Simulation summary

Task: estimate the optB88-vdW result for RuCoNiSi6 (P3m1) (+1.5% shear strain between [11-20] and [0001]).
Answer: electronic density of states near the Fermi level (within about 0.2 eV) 0.362 states/eV per atom

Q: What does DFT-PBEsol give for MnFe$_{4}$Ni$_{5}$ (P2/m)?
A: The electronic density of states near the Fermi level (within about 0.2 eV) is 0.877 states/eV per atom, the spin polarisation near the Fermi level is 12.19 % and the maximum local spin moment is 2.523 Bohr magnetons.